Task: estimate the DFT (r2SCAN) result for the point defect Rh_Li in ferroelectric LiTaO3 in R3c, No. 161 (remark: the spin is unsure).
Answer: local magnetic moment on the Rh atom in charge state +5, within its PAW sphere 1.30 Bohr magnetons, local magnetic moment on the Rh atom in charge state +4, within its PAW sphere 1.07 Bohr magnetons, local magnetic moment on the Rh atom in charge state +3, within its PAW sphere 0.66 Bohr magnetons and local magnetic moment on the Rh atom in charge state 0, within its PAW sphere 1.67 Bohr magnetons

Q: What does DFT (r2SCAN) give for Rh on Ga's site in Ga7AlAs8 in F-43m (an ordered alloy, on the 4a site with 4 As neighbours at a mean 2.46 Å) (remark: the spin is unsure)?
A: The local magnetic moment on the Rh atom in charge state -1, within its PAW sphere is 0.47 Bohr magnetons and the local magnetic moment on the Rh atom in charge state -2, within its PAW sphere is 0.97 Bohr magnetons.